Computed values

| Crystal | Case | Functional | Remark | Result |
|---|---|---|---|---|
| amorphous indium gallium zinc oxide (In:Ga:Zn = 3:2:1 in atomic ratio) with interstitial oxygen | at a site where it rests at charge 0 as a peroxide ion, with O bonded to Ga at 1.93 Å, In at 2.28 Å, and O bonded to In at 2.25 Å, Fermi level at the conduction band minimum, against ½O2 | DD-PBE0 | a learned potential made the glass; not checked against measurements, and a related check on crystals missed; one site in one model | formation energy (charge -2) -1.55 eV |
| CH3CCHCCH adsorbed on Al/Co-terminated CoAl(110) | - | r²SCAN+rVV10//rev-vdW-DF2 | the same calculation in rev-vdW-DF2 missed its lab check; the slab's lower magnetic state isn't used | formation energy (against CH4(g) and H2(g)) 4.89 eV |
| Ir(CH3C(O)CC(CH3)O)(CO)2 surface species on the (111) facet of Ir | - | RPBE//rev-vdW-DF2 | the same calculation in rev-vdW-DF2 missed its lab check | formation energy (against Ir(s), CH4(g), H2O(g) and H2(g)) 10.09 eV |
| Al(C2H5)Cl on the Al/Rh-terminated (110) surface of RhAl | - | rev-vdW-DF2 | this method missed its lab check | formation energy (against Al(s), CH4(g), HCl(g) and H2(g)) -1.46 eV |